Calculated properties

an extra Ar atom in amorphous TiSi, in one cell, at the most stable site, with nearby atoms Ti 2.63, Ti 3.04, Ti 3.14, Ti 3.18, Ti 3.26 Å away by r2SCAN meta-GGA (remark: a most stable site has a host atom moved to another place, and a lower one may have been missed; a learned potential made the glass) -> vibration frequency of the softest of the three argon modes in a static host 158 cm^-1, ν2 of Ar (fixed host, ν1 ≤ ν2 ≤ ν3) 199 cm^-1, highest of the three normal-mode frequencies of argon in a rigid host 220 cm^-1